First-principles data

When dipalladium silicide in P-62m, #189 (Fe2P prototype, [2-1-10] tensile loading, all other stresses zero) is calculated with r²SCAN, the tensile Cauchy stress σ at a strain of 13.8% is 7.26 GPa, the tensile Cauchy stress σ at a strain of 14.3% is 7.29 GPa, the tensile Cauchy stress σ at a strain of 15% is 7.24 GPa and the tensile Cauchy stress σ at a strain of 17.5% is 6.71 GPa. We ran PBEsol on titanium disilicide in Cmcm, #63 (C49 structure with a < c < b, stretched along [001] under uniaxial stress) (remark: past the first instability in r2SCAN) and found that its tensile Cauchy stress σ at a strain of 15% is 24.9 GPa, its tensile Cauchy stress σ at a strain of 17.5% is 26.1 GPa and its tensile Cauchy stress σ at a strain of 20% is 25.4 GPa. We ran RPBE on diplatinum silicide in I4/mmm, #139 ([100] tensile deformation with full transverse and shear relaxation) and found that its tensile Cauchy stress σ at a strain of 11.2% is 13.3 GPa. When silicon(IV) oxide in P42/mnm, #136 (rutile-type structure, uniaxial tension along [100], other stresses relaxed) is calculated with PBEsol (remark: past the first instability in r2SCAN), the tensile Cauchy stress σ at a strain of 12.5% is 30.3 GPa, the tensile Cauchy stress σ at a strain of 15% is 33.0 GPa, the tensile Cauchy stress σ at a strain of 17.5% is 34.2 GPa, the tensile Cauchy stress σ at a strain of 20% is 34.9 GPa, the tensile Cauchy stress σ at a strain of 22.5% is 34.2 GPa and the tensile Cauchy stress σ at a strain of 25% is 33.6 GPa. When aluminium arsenide in F-43m, #216 (uniaxial deformation normal to the (100) planes, Poisson effect suppressed) is calculated with RPBE, the tensile Cauchy stress σ at a strain of 1.2% is 1.19 GPa, the tensile Cauchy stress σ at a strain of 3% is 2.93 GPa, the tensile Cauchy stress σ at a strain of 6% is 5.69 GPa, the tensile Cauchy stress σ at a strain of 9% is 8.25 GPa, the tensile Cauchy stress σ at a strain of 12% is 10.6 GPa and the tensile Cauchy stress σ at a strain of 15% is 12.7 GPa. When niobium trialuminide in I4/mmm, #139 (D0₂₂, uniaxial tension along [111], other stresses relaxed) is calculated with RPBE (remark: past the first instability in r2SCAN), the tensile Cauchy stress σ at a strain of 30% is 19.3 GPa. When pentatungsten trisilicide in I4/mcm, #140 (W5Si3 prototype, [001] tensile loading, all other stresses zero) is calculated with r²SCAN (remark: past the first instability in r2SCAN), the tensile Cauchy stress σ at a strain of 22.5% is 29.3 GPa, the tensile Cauchy stress σ at a strain of 25% is 29.8 GPa, the tensile Cauchy stress σ at a strain of 27.5% is 30.4 GPa, the tensile Cauchy stress σ at a strain of 30% is 31.0 GPa, the tensile Cauchy stress σ at a strain of 32.5% is 31.5 GPa and the tensile Cauchy stress σ at a strain of 35% is 32.0 GPa. We ran PBEsol on zirconium(IV) carbide in Fm-3m, #225 ([100] tensile deformation with full transverse and shear relaxation) and found that its tensile Cauchy stress σ at a strain of 1% is 4.34 GPa, its tensile Cauchy stress σ at a strain of 2.5% is 10.1 GPa, its tensile Cauchy stress σ at a strain of 5% is 17.7 GPa and its tensile Cauchy stress σ at a strain of 7.5% is 23.4 GPa.